Crystal & Symmetry & System & measured & Functional & Calculated bandgap [eV] \\
\hline
PbCl4 & C2/c & at 3 GPa & - & DD-r²SCANH & 3.4 \\
BiAsSeTe2 & R-3m & on the lattice of BiSbSeTe2 & - & DFT-HSE06 & 0.5 \\
chalcopyrite beryllium silicon nitride & - & - & - & mBEEF & 4.4 \\
rhombohedral Hg1 I4 Mg2 & R-3m, rhombohedral & - & - & optB86b-vdW & 3.0 \\
LiAgTe & Cmme & - & - & DFT-HSE06 & 2.6 \\
tetragonal Cd1 Ru2 Sc3 & P4/mmm, tetragonal & - & - & SG4 & 0.0 \\
rhombohedral As2 B4 In1 P3 & R3m, rhombohedral & - & - & DFT-HSE06 & 0.0 \\
Na2CsNbO4 & I-42m & -3% biaxial strain in the (001) plane, other dimensions held & - & HISS & 6.4 \\
orthorhombic Ag1 Cl3 Na2 & Immm, orthorhombic & (001) in-plane biaxial strain of +2% & - & PBE0 & 4.7 \\
alpha-B & R-3m & - & B (β-rhombohedral, R-3m): band gap 1.56 eV (intrinsic, approximate) & DD-RSH-CAM & 2.1 \\
orthorhombic N3 Ta2 Ti1 & Amm2, orthorhombic & - & - & DFT-HSE06 & 0.0 \\
SrMg2S3 & P-3m1 & - & - & DD-PBE0 & 3.8 \\
trigonal Hf1 N2 Zn1 & P3m1, trigonal & pressure: 5 GPa & - & GW (G0W0 from r²SCAN) & 3.3 \\
orthorhombic Pb2 S1 Sn1 Te2 & Imm2, orthorhombic & - & - & r²SCAN+rVV10 & 0.3 \\
TaAg2Al3 & P4mm & - & - & DFT-r2SCAN & 0.0 \\
K2SeS & P63mc & +4.5% biaxial strain in the (0001) plane & - & HLE17 & 2.0 \\